[r2SCAN] monoclinic LuY2La3Se3S3 (Cm): mean distance from Y to its 6 nearest neighbours = 2.827 Å, mean distance from Lu to its 6 nearest neighbours = 2.774 Å